Calculated properties

Formula & Space group & Case & Theory & Result \\
\hline
Er3Rh3Ga8 & Immm, orthorhombic & - & r2SCAN & number of 5d electrons per erbium atom in filled states 2.0; normalized first moment of the occupied Er 5d projected density of states about E_F -2.73 eV; number of 4d electrons per rhodium atom in filled states 8.4; normalized first moment of the occupied Rh 4d projected density of states about E_F -2.65 eV; number of 4s electrons per gallium atom in filled states 1.0; normalized first moment of the occupied Ga 4s projected density of states about E_F -7.02 eV \\
La5Cu2Ge & I4/mcm, tetragonal & - & r2SCAN & volume magnetization μ_0M 0.038 T; spin polarization P at the Fermi energy 1 % \\
Bi6O7Cl3F & Pnma & - & r²SCAN shifted to the HSE06 gap & E_onset (direct absorption, α = 1/μm) 4.25 eV; calculated absorption threshold measured from the band-gap energy 0.33 eV; E_onset (direct absorption, α = 10/μm) 4.69 eV; direct optical absorption coefficient α at λ = 589 nm 0.00 per μm; ideal solar conversion efficiency of a 0.5 micron thick PV cell without phonon-assisted absorption 0.0 % \\
NiRhVS4 & Imma, orthorhombic & - & r2SCAN & Ni magnetic moment -0.95 μB; V magnetic moment 1.46 μB \\
Bi3GaTe6 & Cmc21 & - & r²SCAN+rVV10 & mean Bi Bader volume 27.5 Å³; mean Ga Bader volume 18.6 Å³; mean Te Bader volume 39.9 Å³ \\
CoPt2Te6 & P-31m, trigonal & - & r²SCAN+rVV10 & lightness (L*) 80; CIE 1976 a* coordinate 0.00; color parameter b* 0.00; C*_ab 1 \\
Mg2HfIn & P4/mmm & - & r2SCAN & calculated band gap E_g 0.0 eV \\
Eu2Co12P7 & P-6 & 151Eu Mössbauer spectrum & r2SCAN & average Mössbauer isomer shift (IS) referenced to EuF3 -4.6 mm/s \\